DFT results

ωB97X-D3(BJ) gives the oxidative addition step Rh(acac)(CO) (g) + PH3 (g) → RhH(acac)(PH2)(CO) (g) (acac: acetylacetonate) an atomic charge of Rh in the first reactant from Hirshfeld population analysis of 0.26 e, a length of the reacting P–H bond in the second reactant of 1.42 Å, a MBO(P–H) for the reacting bond in the second reactant of 0.98 and a net atomic charge of P in the second reactant from Hirshfeld analysis of 0.02 e.